formula; case; functional; remark; shortest Ta–N bond [Å]; longest Ta-N bond distance [Å]
θ-TaN(0001), with a full layer of NH in the places of the next N; "surface Ta atom (bonded to 6 N; 4.1 Å below the surface's top heavy atom; one of 12 alike)"; r2SCAN+rVV10; an idealized termination; 2.20; 2.23